Simulation summary

Crystal & Space group & Theory & Remark & Result \\
\hline
orthorhombic CaMgPtSn & No. 38 & r2SCAN meta-GGA & - & absorptive part of the interband relative permittivity at 3 eV 15; absorptive part of the interband relative permittivity at 5 eV 5.1 \\
tetragonal IrPdZnAl & No. 99 & r2SCAN meta-GGA & metallic, and in good metals electrons carry most of the heat & bulk modulus divided by modulus of rigidity 2.38; speed of longitudinal sound waves 5.13 km/s; S-wave velocity VS 2.66 km/s; average sound velocity 2.98 km/s; Debye temperature (ΘD) 371 K; minimum phonon thermal conductivity 1.0 W/m-K \\
Sr2Ag4SnGe3 & P-4m2 & r2SCAN meta-GGA & - & density of states at the Fermi energy including spin-orbit interaction 0.38 per eV per atom \\
6H-A Ba3NiSb2O9 & - & r2SCAN+U shifted to the HSE06 gap & - & static refractive index n(0) 1.95; high-frequency dielectric constant ε∞ 3.82; n(589 nm) 1.99; optical birefringence (λ → ∞) 0.009; Δn(589 nm) 0.009; Abbe value 38 \\
Sc2Ni9In & R-3m & r2SCAN meta-GGA & - & shortest Ni–Ni bond length 2.36 angstrom; nearest-neighbour bond length d(Sc–Ni) 2.70 angstrom; nearest-neighbour bond length d(Ni–In) 2.75 angstrom \\
MgAg4Zn4 & I4/mmm & r2SCAN meta-GGA & - & EFG Vzz (Mg) -0.61 ×10²¹ V/m²; asymmetry parameter η of the Mg EFG tensor 0.00; magnitude of the Mg quadrupole coupling constant 2.94 MHz; highest ν_NQR(Mg) 0.882 MHz; EFG Vzz (Ag) -1.56 ×10²¹ V/m²; asymmetry parameter η of the Ag EFG tensor 0.72 \\
ScTi2Te4 & C2/m & r2SCAN+rVV10 & - & number of electrons in occupied 5p states per Te atom 4.6; occupied Te 5p band centre relative to EF -3.53 eV \\
monoclinic Zn2NiTeO6 & No. 15 & r2SCAN+U shifted to the HSE06 gap & - & static refractive index n(0) 2.02; high-frequency dielectric constant ε∞ 4.06; n(589 nm) 2.07; optical birefringence (λ → ∞) 0.040; Δn(589 nm) 0.036; lowest photon energy with direct absorption coefficient α_dir ≥ 1 μm⁻¹ 3.14 eV \\
Sr5YTe6 & C2/m & r2SCAN+rVV10 & - & average Bader volume of Sr 20.4 Å3; average Bader volume of Y 17.8 Å3; average Bader volume of Te 50.4 Å3 \\
rhombohedral MgZn6Ga12 & No. 148 & r2SCAN meta-GGA & - & number of electrons in occupied 3d states per Zn atom 9.9; occupied Zn 3d band centre relative to EF -7.80 eV; number of electrons in occupied 4s states per Ga atom 1.3; occupied Ga 4s band centre relative to EF -6.05 eV; number of electrons in occupied 4p states per Ga atom 2.3; occupied Ga 4p band centre relative to EF -3.79 eV \\
monoclinic TlAgAuS2 & No. 13 & HSE06 hybrid DFT & - & calculated band gap in the presence of spin-orbit coupling 0.00 eV \\
tetragonal Ca2Ir3CuSn4 & No. 115 & r2SCAN meta-GGA & - & R at λ = 450 nm 44 %; R at λ = 550 nm 52 %; R at λ = 633 nm 60 %; R at λ = 650 nm 63 % \\